According to r2SCAN, monoclinic Y<sub>6</sub>Ir<sub>2</sub>O (P2<sub>1</sub>/c) (remark: the magnetic order is undecided) has a largest atomic moment of 0.01 μB, a magnetisation of 0.02 T and a size of the spin polarisation at Fermi level of 2 %. At the r2SCAN level, orthorhombic Sm<sub>2</sub>CoC (Immm) shows an energy of formation of -0.24 eV/atom. At the the study of adsorption in HSE06 (starting from r²SCAN's structures) level, a (11-1)-oriented surface of monoclinic Lu<sub>2</sub>O<sub>2</sub>(O<sub>2</sub>) (C2/m) (slab: large) shows an adsorption energy of OH by HSE06 of 1.70 eV. According to HSE06, RbTbMo2O8 (C2/c) (remark: 4f moments left out) has a net moment of 0.00 μB/atom. At the r²SCAN, harmonic level, monoclinic Zn<sub>2</sub>AlO<sub>2</sub>N (Cc) shows a lowest optical phonon at Γ (negative if imaginary) by r2SCAN of 114 cm⁻¹, a highest phonon at Γ without the LO shift by r2SCAN of 776 cm⁻¹, a lowest phonon among the waves that double the cell (negative if imaginary) by r2SCAN of 86 cm⁻¹, a most imaginary phonon (negative, or 0 if there is none) by r2SCAN of 0 cm⁻¹, a top of the phonon spectrum by r2SCAN of 850 cm⁻¹ and a mean phonon frequency by r2SCAN of 393 cm⁻¹. At the r2SCAN level, hexagonal Ta<sub>2</sub>Mn<sub>3</sub>Ru (P6<sub>3</sub>/mmc) shows a calculated band gap of 0.00 eV. At the r2SCAN level, rhombohedral IrCu (R-3m) shows an energy of formation of 0.09 eV/atom. According to r2SCAN, orthorhombic NaCu<sub>2</sub>NbS<sub>4</sub> (Ama2) has a net moment of 0.00 μB/atom. At the HSE06 level, rhombohedral Li<sub>3</sub>BaMnN<sub>3</sub> (R-3) shows a calculated band gap of 2.23 eV. At the HSE06 level, monazite-type SrSeO<sub>4</sub> shows a calculated least direct gap of 5.99 eV and a calculated band gap with spin-orbit coupling of 5.97 eV. At the r²SCAN, with faces that a learned potential relaxed and DFT didn't level, hexagonal SrSi<sub>4</sub>O<sub>9</sub> (P-6c2) (face: (1 1 2)) shows a formation energy of a 5 nm particle, from slabs that a learned potential relaxed and DFT didn't of -2.926 eV per atom. According to r²SCAN+U ΔSCF, scaled to measurement, cubic Rb<sub>2</sub>NaYCl<sub>6</sub> (Fm-3m) has an estimated energy of Ce³⁺'s lowest 4f-5d absorption of 3.57 eV. According to r2SCAN, an O<sub>i</sub> center in monoclinic FeCo<sub>4</sub>Ga (C2/m) has a binding energy of one added O atom of -0.26 eV, a volume that one added O atom takes up of 12.8 Å³ and a change of the cell's net moment with one O atom added of 1.18 μB. According to r²SCAN, against HSE06's band edges, a C<sub>i</sub> center in monoclinic Zr<sub>2</sub>ON<sub>2</sub> (C2/m) has a defect's donor level, below the conduction-band bottom of 1.02 eV and a defect's deepest level, from the nearer band edge of 1.36 eV. According to r2SCAN, tetragonal TiFePd<sub>6</sub> (P4/mmm) has a shear modulus of 81 GPa and a Young's modulus of 213 GPa. According to the study of a defect (r²SCAN, against HSE06's band edges), a Mg<sub>i</sub> center in triclinic CuGe<sub>12</sub>Si<sub>16</sub>P<sub>3</sub> (P1) has a defect's formation energy in mid-gap, under the growth that favours it of 1.68 eV and an interstitial's formation energy in mid-gap, from its element of 0.60 eV.